Computed values

Calculations on BAlAsSb (No. 156) with GGA-PBE (remark: without LO-TO splitting) yield a highest phonon wavenumber at q = 0 (without LO–TO splitting) of 576 1/cm.
Calculations on galena (PbS) (Fm-3m) (+0.8% uniaxial strain along [001]) with PW91 yield a hole conductivity effective mass (directional harmonic mean) of 0.140 m₀. When unstrained PbS (Fm-3m) is measured, the hole mass is 0.1 m_e (approximate).
Calculations on CuNa3I4 (No. 166) with PET-OMat-S (machine-learned potential) (remark: without LO-TO splitting) yield a highest phonon wavenumber at q = 0 (without LO–TO splitting) of 179 1/cm.
Calculations on SnAlLi5Ag (No. 160) (under uniaxial strain of -1.6% in the [0001] direction) with GGA-PBEsol yield a lattice constant a of 4.557 angstrom, a lattice constant c of 21.89 angstrom, a calculated density of 3.648 g/cm^3, an average nearest-neighbor distance of 2.696 angstrom, a minimum distance from Al to its nearest neighbors of 2.608 angstrom and a longest Al–neighbour distance in the first coordination sphere of 2.787 angstrom.
With r²SCAN, we obtain for a free-standing 2D crystal of MoZrP2Cl2 an average nearest-neighbor distance of 2.462 angstrom, a geometric thickness (center to center of the outermost atoms) of 3.381 angstrom, a lattice constant a of 3.457 angstrom, a cell parameter along the b axis of 6.181 angstrom and an avg. NN distance at the Mo site (6 neighbors) of 2.548 angstrom.
With LAK, we obtain for Sn2NiCu5 (No. 25) (remark: doubtful: it includes the strain energy of another functional's geometry) a formation energy from the elements of 0.08 eV per atom.
Calculations on MgLiCl2 (No. 123) (at 10 GPa) with GGA-PBEsol yield a lattice constant a of 4.705 angstrom, a lattice constant c of 3.099 angstrom, a calculated density of 2.473 g/cm^3, an average nearest-neighbor distance of 2.468 angstrom and an avg. NN distance at the Cl site (2 neighbors) of 2.352 angstrom.
With r²SCAN, we obtain for Ni2Rb2O3F2 (No. 12) a net magnetic moment μ of 0.00 Bohr magnetons per atom.
With CHGNet 0.3.0 (machine-learned potential), we obtain for BAl3Sb4 (No. 25) (at 1.5 GPa) a volume per atom of 24.7 Å3/atom.
With PBE+rVV10L, we obtain for fluorite-type SnO2 a density of states within about 0.2 eV of the Fermi energy of 0.013 states/eV per atom.
With GGA-PBE, we obtain for TaScCa2O6 (No. 38) a theoretical band gap of 2.69 eV.
Calculations on AlTa4SiC2 (No. 6) (at 20 GPa) with AM05 yield a density of states within about 0.2 eV of the Fermi energy of 0.328 states/eV per atom.
With r²SCAN, we obtain for Sn2Cu3Ni3 (No. 6) (under uniaxial strain of +2% in the [100] direction) a density of states within about 0.2 eV of the Fermi energy of 0.480 states/eV per atom, a ΔE vs. the undeformed cell of 1.793 meV atom⁻¹ and an axial stress under uniaxial loading (tensile positive) of 2.136 GPa.
Calculations on In8Se5S3 (No. 6) with PBE+D3(BJ) yield a formation energy from the elements of -0.52 eV per atom.
Calculations on AlIn5Sb6 (No. 156) (keeping the Ga5AlSb6 lattice) with GGA-PBEsol yield an average nearest-neighbor distance of 2.637 angstrom and an avg. NN distance at the In site (4 neighbors) of 2.667 angstrom.
With EAM (force field), we obtain for CoTi2Al (R3m) (remark: doubtful: it relaxed to a cell whose proportions differ from the given one's by over 8%) a Voigt–Reuss–Hill shear modulus of 36.28 GPa, an aggregate Young's modulus Y (VRH) of 96.98 GPa, a single-crystal elastic constant C11 of 171.4 GPa, a single-crystal elastic constant C12 of 79.12 GPa, a single-crystal elastic constant C13 of 58.87 GPa and a single-crystal elastic constant C33 of 158.0 GPa.